Computed values

| compound | space group | system | method | remark | result |
|---|---|---|---|---|---|
| CaAt2 | P-3m1 | - | mBJ+SOC | - | calculated direct band gap 3.394 eV |
| antipolar orthorhombic ZrO2 | - | [010], [001] shear strain component = +1.5% | r2SCAN | - | me* 1.43 mₑ |
| Gd2MoO6 | I-42m | at 4 GPa | r2SCAN | - | highest spin moment of any atom 6.750 μB |
| Mn8V3CrIr4 | Pm-3m | constrained to the Ti8V3CrIr4 lattice | PBEsol+DMFT | - | largest screened d-shell local moment in the paramagnetic phase 4.114 μB; largest instantaneous d-shell magnetic moment 4.243 μB |
| WNb | Cmmm | - | AM05 | doubtful: it includes the strain energy of another functional's geometry | energy per atom referenced to the Cmme structure -12.97 meV atom⁻¹ |
| CH4N2Se | P21212 | - | r2SCAN+D3(BJ) | - | calculated energy band gap 3.1 eV |
| MnRh2WO8 | P2/m | - | OFR2 | - | electronic density of states near the Fermi level (within about 0.4 eV) 0.408 states/eV per atom; spin polarization near the Fermi level 20.94 %; highest spin moment of any atom 2.802 μB |
| Fe6Pt3PdNi2 | P4/mmm | - | SevenNet-0 (machine-learned potential) | - | elastic stiffness c44 72.07 GPa; Poisson's ratio (Hill) 0.375; longitudinal sound speed in the polycrystalline material 4.509 km/s; transverse acoustic velocity vT in polycrystalline form 2.014 km/s; Debye temperature from elastic wave velocities 288.3 K |
| Ta2GaCl6 | C2/m | constrained to the V2GaCl6 lattice | rev-vdW-DF2 | - | electronic density of states near the Fermi level (within about 0.2 eV) 0.081 states/eV per atom |
| Co5Ni4 | I4/mmm | - | SevenNet-l3i5 (machine-learned potential) | - | atomic volume 11 Å³/atom |
| Co8Ge | I4/mmm | - | r2SCAN | - | formation energy 0.0 eV/atom |
| AgCuZnGeTe4 | I-4 | -2% biaxial strain parallel to (001) | r2SCAN | - | atomic volume 28 Å³/atom |